DFT results

compound  space group  theory  remark  m_e* [m0]
Fr2CuAgO4  #38  DFT-PBEsol  doubtful: two programs disagree under PBEsol  2.12